Computed values

Compound, Space group, Case, Method, Result
tetragonal LiAgBr2, P-4m2, -, "a learned potential, harmonic, on a structure that the potential relaxed and DFT didn't", "wavenumber of the lowest-lying q = 0 optical phonon computed with an ML potential (negative for an unstable mode) 39 1/cm; MLIP highest zone-center phonon frequency without the non-analytical correction 318 1/cm; MLIP-predicted frequency of the softest cell-doubling mode (negative for an unstable mode) 19 1/cm; MLIP minimum phonon frequency ω_min (negative if imaginary, otherwise 0) 0 1/cm; highest phonon wavenumber calculated with a machine-learning force field 361 1/cm; average vibrational frequency calculated with a machine-learned force field 142 1/cm"
orthorhombic LaAuTl2, Cmcm, element: La, "PET-MAD, harmonic (on a structure that the potential relaxed and DFT didn't)", "wavenumber of the lowest-lying q = 0 optical phonon computed with an ML potential (negative for an unstable mode) 31 1/cm; MLIP highest zone-center phonon frequency without the non-analytical correction 125 1/cm; MLIP-predicted frequency of the softest cell-doubling mode (negative for an unstable mode) -27 1/cm; MLIP minimum phonon frequency ω_min (negative if imaginary, otherwise 0) -28 1/cm; highest phonon wavenumber calculated with a machine-learning force field 130 1/cm"
hexagonal Hf3W3BeSn2, P-62m, element: Sn, "a learned potential, harmonic, on a structure that the potential relaxed and DFT didn't", "wavenumber of the lowest-lying q = 0 optical phonon computed with an ML potential (negative for an unstable mode) 31 1/cm; MLIP highest zone-center phonon frequency without the non-analytical correction 628 1/cm; MLIP-predicted frequency of the softest cell-doubling mode (negative for an unstable mode) -5 1/cm; MLIP minimum phonon frequency ω_min (negative if imaginary, otherwise 0) -10 1/cm; highest phonon wavenumber calculated with a machine-learning force field 636 1/cm"
tetragonal CaTa2H6, I4/mmm, element: H, "PET-MAD, harmonic (on a structure that the potential relaxed and DFT didn't)", "wavenumber of the lowest-lying q = 0 optical phonon computed with an ML potential (negative for an unstable mode) 137 1/cm; MLIP highest zone-center phonon frequency without the non-analytical correction 1413 1/cm; MLIP-predicted frequency of the softest cell-doubling mode (negative for an unstable mode) 54 1/cm; MLIP minimum phonon frequency ω_min (negative if imaginary, otherwise 0) 0 1/cm; highest phonon wavenumber calculated with a machine-learning force field 1416 1/cm; average vibrational frequency calculated with a machine-learned force field 876 1/cm"